Compound & Symmetry & Case & Theory & Ionization potential [eV] \\
\hline
ordered Mg₀.₆Zn₀.₄O & C2/m, no. 12 & (100)-oriented surface, d_slab = 17.5 Å & PBE & 4.26 \\
diamond cubic Si & Fd-3m & (001) surface, 5.4 Å film, hydrogen-capped & r2SCAN+rVV10 & 5.56 \\